Calculated properties

With RPBE//r2SCAN+rVV10, we obtain for the etch step (*Si)2(*SiH)SiH + H2O2(g) → (*Si)2SiH(OH) + *SiH(OH) (H2O2 breaking the Si-Si dimer bond) on H-terminated Si(100)-(2×1), one H per dimer atom (surface unit cell of 1.18 nm²) (remark: r2SCAN+rVV10 missed its lab check on barriers; a higher saddle may lie on the way; a lower path may exist; other bonds change too; the etchant has already bound at the start; the saddle covers only part of the step; the saddle may be that of another motion) a reverse activation energy of 5.00 eV.